monoclinic Mo2N3 (Cm, no. 8); r²SCAN; mean atomic volume 11 Å³ per atom
rhombohedral KBa6CaBi3Te3 (R3, no. 146), (10-11) face; r2SCAN+rVV10; E_surf 0.6 J/m^2
Mn2Co2Ni2SnGe (P-4m2); r²SCAN; mean atomic volume 13 Å³ per atom
cubic MoSeCl (F-43m, no. 216); r2SCAN+rVV10; shear modulus 42 GPa; Young's modulus (Y) 104 GPa
CsZr4N5 (R-3m); r²SCAN; mean atomic volume 14 Å³ per atom
Ba2Sn3O8 (C2/m); r²SCAN; formation energy from the elements -2.3 eV per atom
rhombohedral Pd3B2 (R-3c, no. 167), (01-12) face; r²SCAN; electron work function 4.7 eV
orthorhombic Mg22SnTe24 (Pmm2, no. 25); r²SCAN; shear modulus 13 GPa; Young's modulus (Y) 35 GPa